α-quartz SiO₂(101̄0) with a vicinal OH density of 7.6 per nm², band of the Si-O stretch of OH bonded to Hf and Si (2 modes per cell) at the reacting site after the step O-H* + HfCl4 → O-HfCl3* + HCl, cell area 1.3 nm²
functional: rev-vdW-DF2
remark: the product may have lower forms
mean length of the bonds involved in the stretch: 1.655 Å